Computed values

Compound; System; Method; Remark; E_B(Zr 3d5/2) − E_B(substrate Zr 3d5/2) [eV]; Zr 3d5/2 initial-state shift vs. the substrate line [eV]; Zr 3d5/2 XPS shift due to final-state effects, measured from the substrate's own peak [eV]
bare monoclinic ZrO2(-111); "surface Zr atom (bonded to 6 O, and to O of the adsorbate; 1.3 Å below the adsorbate-free surface's top heavy atom; one of 2 alike) beside reacted acetic acid (split into C2H3O2 (on Zr) and H (on O)), coverage 0.75 per nm²"; r2SCAN ΔSCF on r2SCAN+rVV10 geometries; "its lab check passed, but had no case like this; other products may be lower; less sure for a transition metal in a compound"; 0.09; 0.01; 0.08